Calculated properties

Formula; Space group; Method; Computed onset energy in excess of the band gap Eg [eV]; Absorption threshold for vertical transitions at α = 10 μm⁻¹ [eV]; Linear absorption coefficient (direct transitions, 589 nm) [per μm]; Limiting efficiency of a 0.5-micrometre-thick solar cell based on the direct absorption spectrum [%]
CrRuP (chromium ruthenium phosphide); Pnma; r²SCAN shifted to the HSE06 gap; 0.20; 1.15; 57; 5.3